{"formula": "monoclinic HfO2", "sg": "P21/c", "case": "W on Hf's site next to Y on Hf's site, in its lowest form at each charge", "xc": "DFT-r2SCAN", "remark": "not checked against measurements", "V_rel (q = 0) [Å3]": 2.6}